Calculated properties

Hf3Ge2 (P63/mmc)
functional: AM05
density of states within about 0.2 eV of the Fermi level: 0.696 states/eV per atom